Computed values

LAK + Boltzmann transport with a constant mean free path gives hexagonal CaNi₂Zn₃ in P6/mmm, No. 191 (r2SCAN-optimized geometry) (remark: not checked against measurements) a transverse orbital magnetoresistance ratio averaged over three axes for field times mean free path of 100 T nm of 6.8 %, a transverse orbital magnetoresistance ratio averaged over three axes for field times mean free path of 1000 T nm of 96 %, an orbital Δρ_∥/ρ_0 averaged over three axes at Bℓ = 100 T·nm of 3.3 % and an orbital Δρ_∥/ρ_0 averaged over three axes at Bℓ = 1000 T·nm of 36 %.

r2SCAN + spin-orbit coupling + Boltzmann transport with a constant mean free path gives orthorhombic rhodium diselenide (RhSe₂) in Pnma, No. 62 (r2SCAN-optimized geometry with lattice parameters b < c < a) (remark: not checked against measurements; it has a gap, or nearly one, in some functional, so may be no metal) a transverse orbital magnetoresistance ratio averaged over three axes for field times mean free path of 100 T nm of 3.0 %, a transverse orbital magnetoresistance ratio averaged over three axes for field times mean free path of 1000 T nm of 92 %, an orbital Δρ_∥/ρ_0 averaged over three axes at Bℓ = 100 T·nm of 0.30 % and an orbital Δρ_∥/ρ_0 averaged over three axes at Bℓ = 1000 T·nm of 4.1 %.

r2SCAN + spin-orbit coupling + Boltzmann transport with a constant mean free path gives tetragonal LaRu₄B₄ in P4₂/n, No. 86 (r2SCAN-optimized geometry) (remark: not checked against measurements) a transverse orbital magnetoresistance ratio averaged over three axes for field times mean free path of 100 T nm of 2.0 %, a transverse orbital magnetoresistance ratio averaged over three axes for field times mean free path of 1000 T nm of 49 %, an orbital Δρ_∥/ρ_0 averaged over three axes at Bℓ = 100 T·nm of 0.80 % and an orbital Δρ_∥/ρ_0 averaged over three axes at Bℓ = 1000 T·nm of 16 %.

HSE06 + Boltzmann transport with a constant mean free path gives orthorhombic La₂Sn₅ in Cmmm, No. 65 (r2SCAN-relaxed structure, a < c < b) (remark: not checked against measurements) a transverse orbital magnetoresistance ratio averaged over three axes for field times mean free path of 100 T nm of 11 %, a transverse orbital magnetoresistance ratio averaged over three axes for field times mean free path of 1000 T nm of 190 %, an orbital Δρ_∥/ρ_0 averaged over three axes at Bℓ = 100 T·nm of 5.8 % and an orbital Δρ_∥/ρ_0 averaged over three axes at Bℓ = 1000 T·nm of 50 %.

r2SCAN + Boltzmann transport with a constant mean free path gives LuCuAs2 in P4/nmm (r2SCAN structure) (remark: not checked against measurements) a transverse orbital magnetoresistance ratio averaged over three axes for field times mean free path of 100 T nm of 1.6 %, a transverse orbital magnetoresistance ratio averaged over three axes for field times mean free path of 1000 T nm of 60 %, an orbital Δρ_∥/ρ_0 averaged over three axes at Bℓ = 100 T·nm of 0.71 % and an orbital Δρ_∥/ρ_0 averaged over three axes at Bℓ = 1000 T·nm of 11 %.

PBEsol + Boltzmann transport with a constant mean free path gives NaSnS2 in R-3m (r2SCAN structure) (remark: not checked against measurements; the lattice has imaginary phonons at 295 K in one or more functionals) a transverse orbital magnetoresistance ratio averaged over three axes for field times mean free path of 100 T nm of 0.29 %, a transverse orbital magnetoresistance ratio averaged over three axes for field times mean free path of 1000 T nm of 18 %, an orbital Δρ_∥/ρ_0 averaged over three axes at Bℓ = 100 T·nm of 0.22 % and an orbital Δρ_∥/ρ_0 averaged over three axes at Bℓ = 1000 T·nm of 11 %.

r2SCAN + Boltzmann transport with a constant mean free path gives tetragonal Zr₂Ni₂Sn in P4/mbm, No. 127 (r2SCAN-optimized geometry) (remark: not checked against measurements) a transverse orbital magnetoresistance ratio averaged over three axes for field times mean free path of 100 T nm of 1.0 %, a transverse orbital magnetoresistance ratio averaged over three axes for field times mean free path of 1000 T nm of 41 %, an orbital Δρ_∥/ρ_0 averaged over three axes at Bℓ = 100 T·nm of 0.69 % and an orbital Δρ_∥/ρ_0 averaged over three axes at Bℓ = 1000 T·nm of 21 %.

r2SCAN + Boltzmann transport with a constant mean free path predicts that hexagonal Hf₅Ge₃ in P6₃/mcm, No. 193 (r2SCAN-optimized geometry) (remark: not checked against measurements) has a transverse orbital magnetoresistance ratio averaged over three axes for field times mean free path of 100 T nm of 2.2 %, a transverse orbital magnetoresistance ratio averaged over three axes for field times mean free path of 1000 T nm of 43 %, an orbital Δρ_∥/ρ_0 averaged over three axes at Bℓ = 100 T·nm of 0.93 % and an orbital Δρ_∥/ρ_0 averaged over three axes at Bℓ = 1000 T·nm of 15 %.

r2SCAN + spin-orbit coupling + Boltzmann transport with a constant mean free path predicts that hexagonal LuRh₃B₂ in P6/mmm, No. 191 (r2SCAN-optimized geometry) (remark: not checked against measurements) has a transverse orbital magnetoresistance ratio averaged over three axes for field times mean free path of 100 T nm of 1.4 %, a transverse orbital magnetoresistance ratio averaged over three axes for field times mean free path of 1000 T nm of 47 %, an orbital Δρ_∥/ρ_0 averaged over three axes at Bℓ = 100 T·nm of 0.66 % and an orbital Δρ_∥/ρ_0 averaged over three axes at Bℓ = 1000 T·nm of 15 %.

LAK + Boltzmann transport with a constant mean free path gives orthorhombic Zr₃Cu₄Si₄ in Immm, No. 71 (relaxed using the r2SCAN functional, a the shortest axis and c the longest) (remark: not checked against measurements) a transverse orbital magnetoresistance ratio averaged over three axes for field times mean free path of 100 T nm of 1.6 %, a transverse orbital magnetoresistance ratio averaged over three axes for field times mean free path of 1000 T nm of 46 %, an orbital Δρ_∥/ρ_0 averaged over three axes at Bℓ = 100 T·nm of 0.87 % and an orbital Δρ_∥/ρ_0 averaged over three axes at Bℓ = 1000 T·nm of 18 %.

r2SCAN + spin-orbit coupling + Boltzmann transport with a constant mean free path predicts that orthorhombic ScNiGa₂ in Cmcm, No. 63 (r2SCAN-relaxed structure, a < c < b) (remark: not checked against measurements) has a transverse orbital magnetoresistance ratio averaged over three axes for field times mean free path of 100 T nm of 1.4 %, a transverse orbital magnetoresistance ratio averaged over three axes for field times mean free path of 1000 T nm of 29 %, an orbital Δρ_∥/ρ_0 averaged over three axes at Bℓ = 100 T·nm of 0.32 % and an orbital Δρ_∥/ρ_0 averaged over three axes at Bℓ = 1000 T·nm of 8.1 %.

r2SCAN + spin-orbit coupling + Boltzmann transport with a constant mean free path gives cubic Nb₃In in Pm3̄n, No. 223 (r2SCAN-optimized geometry) (remark: not checked against measurements; the lattice has imaginary phonons at 295 K in one or more functionals) a transverse orbital magnetoresistance ratio averaged over three axes for field times mean free path of 100 T nm of 2.4 %, a transverse orbital magnetoresistance ratio averaged over three axes for field times mean free path of 1000 T nm of 64 %, an orbital Δρ_∥/ρ_0 averaged over three axes at Bℓ = 100 T·nm of 0.82 % and an orbital Δρ_∥/ρ_0 averaged over three axes at Bℓ = 1000 T·nm of 9.8 %.

PBEsol + Boltzmann transport with a constant mean free path gives BaSn5 in P6/mmm (r2SCAN structure) (remark: not checked against measurements) a transverse orbital magnetoresistance ratio averaged over three axes for field times mean free path of 100 T nm of 4.6 %, a transverse orbital magnetoresistance ratio averaged over three axes for field times mean free path of 1000 T nm of 89 %, an orbital Δρ_∥/ρ_0 averaged over three axes at Bℓ = 100 T·nm of 2.2 % and an orbital Δρ_∥/ρ_0 averaged over three axes at Bℓ = 1000 T·nm of 23 %.

r2SCAN + Boltzmann transport with a constant mean free path gives NiAs-type platinum monobismuthide in P6₃/mmc, No. 194 (r2SCAN-optimized geometry) (remark: not checked against measurements) a transverse orbital magnetoresistance ratio averaged over three axes for field times mean free path of 100 T nm of 1.2 %, a transverse orbital magnetoresistance ratio averaged over three axes for field times mean free path of 1000 T nm of 28 %, an orbital Δρ_∥/ρ_0 averaged over three axes at Bℓ = 100 T·nm of 0.58 % and an orbital Δρ_∥/ρ_0 averaged over three axes at Bℓ = 1000 T·nm of 13 %.

r2SCAN + Boltzmann transport with a constant mean free path gives tetragonal LiCu₂P₂ in I4/mmm, No. 139 (r2SCAN-optimized geometry) (remark: not checked against measurements) a transverse orbital magnetoresistance ratio averaged over three axes for field times mean free path of 100 T nm of 0.25 %, a transverse orbital magnetoresistance ratio averaged over three axes for field times mean free path of 1000 T nm of 9.5 %, an orbital Δρ_∥/ρ_0 averaged over three axes at Bℓ = 100 T·nm of 0.14 % and an orbital Δρ_∥/ρ_0 averaged over three axes at Bℓ = 1000 T·nm of 7.4 %.

HSE06 + Boltzmann transport with a constant mean free path predicts that cubic LuAu₂In in Fm3̄m, No. 225 (r2SCAN-optimized geometry) (remark: not checked against measurements) has a transverse orbital magnetoresistance ratio averaged over three axes for field times mean free path of 100 T nm of 1.8 %, a transverse orbital magnetoresistance ratio averaged over three axes for field times mean free path of 1000 T nm of 46 %, an orbital Δρ_∥/ρ_0 averaged over three axes at Bℓ = 100 T·nm of 1.3 % and an orbital Δρ_∥/ρ_0 averaged over three axes at Bℓ = 1000 T·nm of 20 %.